Simulation summary

Compound & Space group & Case & Functional & Remark & Formation energy E$_{f}$ [eV] \\
\hline
Pt$_{2}$S$_{2}$SeTe & P2/m, monoclinic & neutral V$_\text{Te}$ defect, 24-atom cell, from the pure elements & PET-MAD-S 1.6 (machine-learned potential) & doubtful: it includes the strain energy of another functional's geometry & 1.36 \\
Sc$_{6}$BiO$_{12}$ & R$\bar{3}$, rhombohedral & neutral V$_\text{Sc}$ defect, 38-atom cell, from the pure elements & MACE-MPA-0 (machine-learned potential) & - & 12.13 \\